Crystal; Space group; Case; Method; Calculated smallest valence-to-conduction band gap at the same k-point [eV]
KSbF6; Fm-3m, cubic; [001] axis strained uniaxially by +1.5%; r2SCAN meta-GGA; 6.428